Calculated properties

## cubic perovskite BaRuO3 (Pm-3m), at 12 GPa
PBEsol results
density of states within about 0.2 eV of the Fermi level: 0.701 states/eV per atom
spin polarisation near the Fermi level: 1.82 %
largest spin moment on one atom: 0.648 μB

## Cu2MoCl6 (copper molybdenum chloride) (R-3), -1.5% biaxial strain parallel to (0001)
PBEsol+DMFT results
theoretical band gap: 0.00 eV